First-principles data

hydrogen-passivated (2×1) reconstruction of the silicon (001) surface, outside the reaction site, reaction C2H4(g) → C2H4* (addition to dangling bonds; one C atom bonds to each site) at the two atoms of one dimer (bare Si and bare Si), cell cross-section 2.36 nm² parallel to the surface
functional: r2SCAN+rVV10
remark: this method missed its lab check on barriers
activation barrier relative to the adsorbed state: 0.07 eV
ΔE‡ measured from the infinitely separated reactants: -0.60 eV
activation energy for the back reaction: 1.82 eV